DFT results

## alpha-quartz silica, P-C pair (P_{Si}–C_{O}), net magnetization 1 μB (q = 0), 0 μB (q = -1)
r2SCAN results
remark: such energies were too low in their lab check
vertical emission energy if radiative (electron capture at charge 0): 1.19 eV
vertical photoionization energy (electron release from charge -1): 3.62 eV
vertical emission energy if radiative (hole capture at charge -1): 2.98 eV
vertical photoionization energy (hole release from charge 0): 5.41 eV

## isolated Mn adatom on strained Al(111) (in-plane εxx = εyy = −3%)
RPBE results
remark: the same calculation in r2SCAN+rVV10 missed its lab check on metal adatoms
adsorption energy from the free atom (negative if bound): -1.717 eV